Computed values

crystal & functional & remark & thermochemical threshold at 0 K [eV] \\
\hline
the gas-phase dissociative ionization e⁻ + GeF2Br → GeFBr + F⁺ + 2 e⁻ & ωB97M-V//ωB97X-D3(BJ) & not checked against measurements & 20.49 \\